Computed values

Ga2Al2N3As in P3m1, #156, (0001) in-plane biaxial strain of +1%
functional: LAK
electronic density of states near the Fermi level (within about 0.2 eV): 0.077 states/eV per atom

RhNiAl2 in P4/mmm
functional: optB86b-vdW
electronic density of states near the Fermi level (within about 0.2 eV): 0.426 states/eV per atom
Fermi-surface average of v_F: 4.756 10⁵ m/s
intraband plasma frequency ω_p (isotropic average): 5.235 eV
ħω_p,ab: 5.283 eV
Drude plasma energy ħω_p along the c axis: 5.137 eV
directionally averaged resistivity–mean free path product: 11.39 10⁻¹⁶ Ω m²

V4InC2As in P-6m2
functional: r²SCAN
electronic density of states near the Fermi level (within about 0.2 eV): 0.620 states/eV per atom

HfTiSi in P4/nmm, #129
functional: r2SCAN+rVV10
electronic density of states near the Fermi level (within about 0.2 eV): 0.789 states/eV per atom